First-principles data

Within r2SCAN+rVV10, Re_5 on clean W-terminated WC(0001) (most stable 3D or vertical isomer) is found to have a shortest Re-Re distance within the cluster of 2.40 Å, a shortest distance to a surface W atom of 2.52 Å, a net Bader charge on the cluster of -1.13 e, a net Hirshfeld spin moment on the cluster of 1.0 μB and an adhesion energy against the free cluster frozen in this shape (positive if bound) of 16.76 eV.